crystal & symmetry & case & functional & result \\
\hline
Rb$_7$O$_2$I$_3$ & No. 65 & - & r2SCAN+rVV10 & volume 35 Å³/atom \\
In$_5$NiSc & No. 123 & - & r²SCAN & colour CIELAB (L*) 83; colour CIELAB (a*) -1; colour CIELAB (b*) 2; colour CIELAB (C*) 2 \\
SrBaSb & No. 129 & antimony-121 Mössbauer spectra & r2SCAN+rVV10 & isomer shift against InSb (Sb) 1.21 mm/s; quadrupole coupling (Sb) -1.14 mm/s; field gradient Vzz (Sb) 2.60 ×10²¹ V/m²; field gradient's asymmetry (Sb) 0.00 \\
GdGaGe2O7 & P21/c & - & r²SCAN & nearest neighbours (Ge–O) 1.71 Å; nearest neighbours (Ga–O) 1.85 Å; nearest neighbours (Gd–O) 2.30 Å \\